trigonal Zr6RuBi2 (space group #157), neutral Zr-on-Bi antisite (ZrBi), 27-atom cell; r2SCAN+SOC; near-Fermi-level density of states (DOS, window half-width ≈ 0.4 eV) 0.927 states/eV per atom